## bare Pt(111), etch step CHF3(g) → CHF2 (on 1 Pt) + F (on 1 Pt) (CHF3 breaking its C-F bond), 1.07 nm² cell
r2SCAN+rVV10 results
remark: its electronic state is in doubt
zero-point correction to the activation barrier from the adsorbed state: -0.10 eV
zero-point correction to the apparent activation barrier, measured from the separated reactants: -0.10 eV
zero-point energy contribution to the adsorption energy prior to reaction: 0 eV
ZPE correction to the reaction energy (separated reactants → product): -0.04 eV

## reaction HCOOH* → HCO* + OH* on Ru(10-15) precovered with 0.6 cymene per nm², 1.69 nm² cell, cymene: p-cymene
harmonic transition-state theory on optB88-vdW//rev-vdW-DF2 results
remark: the same calculation in rev-vdW-DF2 missed its lab check on clean surfaces' barriers; the search may have missed a lower arrangement of the layer; any barrier to entering the layer is left out
decadic logarithm of the reactive sticking coefficient at 300 °C in the absence of blocking by the layer: 0.0

## protolytic elimination of HCl from NiCl2 + N2H4 to form Ni(NH2NH)Cl in the gas phase
ωB97X-D3(BJ) results
remark: a ground state's spin is unsure
length of the new nickel–nitrogen bond in the first reaction product: 1.78 angstrom
first-product Mayer bond order for the newly created Ni–N bond: 1.27
Hirshfeld partial charge on the Ni atom of the first product: 0.31 e

## gas-phase reaction BiH2(NiPr2) → BiH + HNiPr2
ωB97M-V//PBE0-D3(BJ) results
remark: not checked against measurements; the products need a change of spin
ΔH^‡(298 K), single step: 134.2 kJ/mol
one-step Gibbs energy of the transition state relative to the reactants at 298 K and 1 bar: 135 kJ/mol
one-step Gibbs energy of the transition state relative to the reactants at 500 K and 1 bar: 136 kJ/mol
one-step Gibbs energy of the transition state relative to the reactants at 700 K and 1 bar: 137 kJ/mol

## beta-Si3N4 in P63/m, #176, Zr(i) center, in the lowest form on its migration path
DFT (r2SCAN) results
remark: the supercell may bias an open shell's anisotropy; not checked against measurements
minimum eigenvalue of the elastic dipole tensor P(q = +2), electron chemical potential at the VBM (positive for a defect that expands the host): 4.4 eV
middle principal elastic dipole moment at charge +2, Fermi level at VBM (sign convention: positive expands the crystal): 10.4 eV
maximum eigenvalue of the elastic dipole tensor P_ij for q = +2 and E_F = E_VBM (positive = expansive): 10.4 eV

## outward diffusion of H at the W(110) surface, 1.8 H atoms/nm², from its most stable site 2.15 to 4.3 Å deep to that up to 2.15 Å deep, no tunneling
rev-vdW-DF2 + harmonic transition-state theory results
base-10 logarithm of the rate constant in s⁻¹ at 200 °C: 8.9
base-10 logarithm of the rate constant in s⁻¹ at 300 °C: 9.7
base-10 logarithm of the rate constant in s⁻¹ at 400 °C: 10.2

## the reaction SiF4* → SiF3* + F* on Si/Ti-terminated Ti5Si3(0001)
optB88-vdW//rev-vdW-DF2 results
remark: not checked against measurements; the program warned about an electronic state
reaction energy at infinite separation of the adsorbed species: -1.46 eV

## near-interface Si dangling bond (back bonds: 2 Si, 1 O) in HfSiO4 on Si(001), 0.7 Å into the Si from interface 1, the upper (001) face of Si against HfSiO4
HISS results
remark: one site in one model; the same calculation in HSE06 failed its lab check
energy of the +1/0 charge transition level above the valence-band maximum of silicon: 0.49 eV
energy of the 0/-1 charge transition level above the valence-band maximum of silicon: 1.40 eV